{"compound": "tetragonal Ba₈P₅Br(110) surface", "space_group": "I4̄, #82", "method": "r²SCAN+rVV10", "remark": "may be polar", "surface energy [J/m²]": 0.66}
{"compound": "triclinic Bi₃TaO₇(012) surface", "space_group": "P1̄, #2", "method": "r²SCAN+rVV10", "surface energy [J/m²]": 0.68}
{"compound": "monoclinic CaAl₂O₄(101) surface", "space_group": "P2₁/m, #11", "method": "r²SCAN+rVV10", "surface energy [J/m²]": 1.39}
{"compound": "Fe2Co3Al", "space_group": "P-3m1", "system": "(11-20) surface", "method": "DFT (r2SCAN)", "surface energy [J/m²]": 2.65}
{"compound": "orthorhombic Ca₂BiO₄(130) surface", "space_group": "Pbam, #55", "method": "DFT (r2SCAN)", "surface energy [J/m²]": 0.57}
{"compound": "trigonal La₂TeS₂(011̄2) surface", "space_group": "P3̄m1, #164", "method": "r²SCAN+rVV10", "surface energy [J/m²]": 0.69}
{"compound": "orthorhombic CaSc₂S₄(001) surface", "space_group": "Pnma, #62", "method": "r²SCAN+rVV10", "surface energy [J/m²]": 0.88}
{"compound": "Na2Ga7Ge", "space_group": "P-4m2", "system": "(110) surface", "method": "DFT (r2SCAN)", "surface energy [J/m²]": 0.61}